Calculated properties

crystal  case  functional  remark  ¹⁷O C_Q [MHz]
amorphous InGaZnO4 of low density (4.75 g/cm³)  O atom (bonded to 2 In and 1 Zn; 3.28 Å from the defect) at an O vacancy (charge 0; the missing O was bonded to 2 In and 1 Ga; nearest metals Ga at 1.4 Å, In at 1.7 Å, In at 2.3 Å, Ga at 3.3 Å and Zn at 3.8 Å)  HSE06 on r2SCAN geometries  such values missed their lab check; a learned potential made the glass  5.81